First-principles data

We ran DFT-r2SCAN on the (112) surface of HfZrAl5Si (space group Pmm2) and found that its surface energy is 1.57 J m-2.